Calculated properties

Crystal  Space group  System  Functional  Remark  Result
orthorhombic MoGe₂(001) slab  -  top layer Ge, then Ge and Mo  DFT-r2SCAN  -  outer atoms move out from slab middle (Ge) -0.26 Å
diamond cubic Si  Fd-3m  Pd on Si's site next to interstitial H  DFT-HSE06  -  binding energy (positive if they attract) (Fermi level at the valence band's top) 0.83 eV; binding energy (positive if they attract) (Fermi level at mid-gap) 1.36 eV; binding energy (positive if they attract) (Fermi level at the conduction band's bottom) 1.29 eV; binding energy (positive if they attract) (between neutral defects) 1.73 eV
chalcopyrite InGaP₂  No. 122  Mn_Ga  r2SCAN with HSE06 band edges  further charges may be stable  unpaired electrons (charge 0) 4; unpaired electrons (charge -1) 5
Ba₃Mn₂PtO₉(01-12) slab  No. 166  top layer a half-occupied layer of O, then Ba, from the bulk band edges  r2SCAN+U  -  ionization energy 4.66 eV
InGaAlSb3  Imm2  Sb vacancy, site 2b at 0 0.5 0.91  r2SCAN+rVV10 with HSE06 band edges  further charges may be stable  unpaired electrons (charge +1) 0.00; unpaired electrons (charge -1) 0.00; unpaired electrons (charge -2) 1
CsOH·2H₂O  No. 29  Csᵢ, in the growth that favours it most  r2SCAN with HSE06 band edges  -  formation energy with Fermi level at valence band top (charge +1) -1.74 eV; formation energy with Fermi level at valence band top (charge 0) 4.57 eV; formation energy with Fermi level at valence band top (charge -1) 11.81 eV
SrIn2O4  Pnma  N on O's site, site 4c at 0.29 0.25 0.83  r2SCAN with HSE06 band edges  further charges may be stable  transition level above valence band (0/-1) 1.93 eV; transition level below conduction band (0/-1) 1.54 eV
Fe₃Ni₂Pd(001) slab  No. 65  top layer 3 Fe, then Ni₂Pd  DFT-r2SCAN  -  work function 4.58 eV
CaIn₂P₂(10-10) slab  No. 194  top layer In (out of InP), then P (out of InP) and Ca, from the bulk band edges  DFT-HSE06  -  ionization energy 3.09 eV
MgO  -  Al_Mg, in the growth that favours it most  r2SCAN with HSE06 band edges  further charges may be stable  formation energy with Fermi level in mid gap -0.72 eV
PbTe₃(110) slab  No. 129  top layer PbTe₃, then PbTe₃  r2SCAN+rVV10  -  tensile surface stress averaged over directions -0.4 N/m
Sm(IO₃)₃·2H₂O(100) slab  No. 2  top layer a half-occupied layer of O, then a half-occupied layer of O and O, from the bulk band edges  r2SCAN+rVV10  4f levels left out  electron affinity 3.93 eV
Ba₂Ge₂Te₅  No. 33  I_Te, site 4a at 0.08 0.7 0.55, in the growth that favours it most  r2SCAN+rVV10 with HSE06 band edges  -  formation energy with Fermi level in mid gap 0.48 eV
tetragonal SiS₂  No. 122  V_S (q = 0), S-rich  DFT-r2SCAN  -  formation energy 2.45 eV
Cs₂CdSn₃Se₈  No. 19  V_Cd  r2SCAN+rVV10 with HSE06 band edges  further charges may be stable  unpaired electrons (charge +2) 0.00; unpaired electrons (charge +1) 1; unpaired electrons (charge 0) 0.00; unpaired electrons (charge -2) 0.00
Ge  -  In_Ge–V_Ge pair  DFT-HSE06  -  binding energy (positive if they attract) (In_Ge(-1) + v_Ge(0) + h⁺ → In_Ge–v_Ge(0)) 1.61 eV; binding energy (positive if they attract) (In_Ge(-1) + v_Ge(0) → In_Ge–v_Ge(-1)) 1.48 eV; binding energy (positive if they attract) (In_Ge(-1) + v_Ge(-1) → In_Ge–v_Ge(-2)) 1.27 eV; binding energy (positive if they attract) (In_Ge(-1) + v_Ge(-2) → In_Ge–v_Ge(-3)) 1.03 eV
SrCaNF  R3m  Sr on Ca's site, in the growth that favours it most  r2SCAN with HSE06 band edges  -  formation energy with Fermi level at valence band top (charge 0) -0.02 eV; formation energy with Fermi level at valence band top (charge -1) 3.01 eV; formation energy with Fermi level at valence band top (charge -2) 5.86 eV
YOF(101) slab  No. 62  top layer Y, then F, from the bulk band edges  DFT-r2SCAN  -  electron affinity 0.42 eV
Ag₂ZnSnS₄  No. 82  Sb_Sn, in the growth that favours it most  r2SCAN with HSE06 band edges  -  formation energy with Fermi level in mid gap 0.62 eV
ScInS₃  No. 36  Mg_Sc  DD-RSH-CAM  -  transition level above valence band (+1/-1) 0.55 eV; transition level below conduction band (+1/-1) 2.66 eV
brownmillerite-type Ca₂MnAlO₅  -  V_Al (q = 0), Al-rich  r2SCAN+U  -  unrelaxed formation energy 12.15 eV; change of net moment -3 μB
bixbyite Sc₂O₃  -  H hopping between interstitial positions, q=-1  RPA+ on HSE06's orbitals  this method missed its lab check  migration barrier (in all three dimensions) 1.61 eV
In2GeSe  I-42d  Fe on In's site, in the growth that favours it most  r2SCAN+rVV10 with HSE06 band edges  further charges may be stable  formation energy with Fermi level in mid gap 1.68 eV
rutile TiO2  P42/mnm  Au on Ti's site  r2SCAN with HSE06 band edges  further charges may be stable  emission width at 300 K (electron capture at charge +1) 0.61 eV
Ag₃NbSe₂S₂  No. 35  V_S  DD-RSH-CAM  -  transition level above valence band (0/-1) 2.60 eV; transition level below conduction band (0/-1) 0.38 eV
SrCa2Se3  P-3m1  N on Se's site, site 2d at 1/3 2/3 0.82  r2SCAN+rVV10 with HSE06 band edges  -  zero phonon line (electron capture at charge 0) 1.92 eV; relaxation energy (electron capture at charge 0) 0.66 eV; mean phonon energy (electron capture at charge 0) 22 meV; lower bound on the Huang Rhys factor (electron capture at charge 0) 30.6; classical barrier to nonradiative capture (electron capture at charge 0) 0.60 eV; emission peak if radiative (electron capture at charge 0) 1.26 eV
In2HfF6  P-3m1  -  DFT-HSE06  -  computed layer band gap 4.81 eV
CaF₂  No. 225  Hᵢ  DFT-HSE06  shallow levels aren't counted  highest stable charge 1 e; lowest stable charge -1 e
AgIn0.65Ga0.35Te2  I-42d  random alloy  r2SCAN+rVV10  -  mean nearest neighbour distances (In–Te) 2.80 Å; mean nearest neighbour distances (Ga–Te) 2.64 Å
monoclinic HfO₂  -  Si_Hf–Ti_Hf pair  DFT-r2SCAN  Si_Hf–Ti_Hf(-4) may not be converged; some electrons of Si_Hf(-2) may be the host's own  binding energy (positive if they attract) (Si_Hf(-2) + Ti_Hf(-2) → Si_Hf–Ti_Hf(-4)) -0.32 eV
Ba₂FeSbS₅(100) slab  No. 62  top layer S, then Sb  r2SCAN+rVV10  -  filled surface states above valence top 0.21 eV; tensile surface stress averaged over directions 0.2 N/m
L10 TiGa(110) slab  -  top layer TiGa, then TiGa  DFT-r2SCAN  -  tensile surface stress averaged over directions 3.4 N/m